## shortite Na2Ca2C3O9, chlorine-for-oxygen substitution (site 3 of 4), doped with 2.78% chlorine
PBEsol results
net spin moment of the cell: 1 μB
largest spin moment on one atom: 0.204 μB

## K1 O3 Rb1 Sn2 (No. 166)
HSE06 results
volume: 22.7 Å³ per atom

## ordered Ga0.5Al0.5Bi (No. 160), (11-20) slab, film thickness 6.7 Å
r2SCAN results
mean distance to the nearest neighbour: 2.749 Å
distance between the film's outermost nuclei: 5.054 Å
shortest distance between two atoms: 2.740 Å

## ordered Mg0.375Cd0.375Zn0.25Se (No. 81), neutral magnesium vacancy defect (site 2 of 2), 32-atom supercell, referenced to the pure elements
PET-OMat-S (machine-learned potential) results
defect formation energy: 4.44 eV

## cubic InN, lithium-for-indium substitution, substituted fraction x = 1/27
r2SCAN results
remark: doubtful: the moment doesn't fit the electron count, so bands are partly filled on this k-mesh
net spin moment of the cell: 1.875 μB
largest spin moment on one atom: 0.291 μB

## TiPt3Se8 (P-3m1), neutral F interstitial, 36-atom cell, from the pure elements
vdW-DF3-opt2 results
remark: doubtful: it includes the strain energy of another functional's geometry
defect formation energy: -2.00 eV

## Ba2CaAg2S4 (C2/m), (010) surface, 4.0 Å film
HSE06 results
electron affinity: 1.76 eV

## HfSiC2 (P63mc)
HSE06 results
calculated widest gap near the Fermi level: 1.676 eV
calculated gap between filled and empty levels: 1.676 eV

## Cl6 Mg1 V2 (No. 12)
HSE12 results
remark: not the ground state
calculated band gap: 4.83 eV

## Ag4 Au5 (No. 139), (100) slab, film thickness 4.3 Å
r2SCAN results
surface energy: 1.17 J/m²

## PuOF (P4/nmm), P substituting for O, 1 in 8
PBEsol results
lattice constant a: 3.981 Å
lattice constant c: 5.691 Å
mean distance from the doped site to its 4 nearest neighbours: 2.485 Å
change in volume per atom: 4.582 %

## Ca1 F2 (No. 225), erbium-for-calcium substitution, substituted fraction x = 1/8
TASK results
net spin moment of the cell: 2 μB
largest spin moment on one atom: 2.035 μB

## O2 Te1 Y2 (No. 139)
HSE06 results
calculated widest gap near the Fermi level: 1.654 eV
calculated gap between filled and empty levels: 1.654 eV

## C1 Mo6 N3 Ti2 (No. 5)
MS-PBEl results
density of states within about 0.4 eV of the Fermi level: 0.455 states/eV per atom

## Cs1 Li1 Pb1 Se2 (No. 12)
r2SCAN results
volume: 35.0 Å³ per atom

## Zr3W3Al2C4 (P-3m1)
vdW-DF3-opt1 results
density of states within about 0.4 eV of the Fermi level: 0.385 states/eV per atom